DFT results

At the rev-vdW-DF2 level, Ru(0001) with adsorbed cyclo-CH2CH2CHCHCH shows a shortest C–Ru bond length between adsorbate and surface of 2.15 angstrom, a shortest H–Ru bond length between adsorbate and surface of 2.00 angstrom, a maximum C-C bond length within the adsorbate of 1.54 angstrom and a C-H bond length of the adsorbed species of 1.14 angstrom.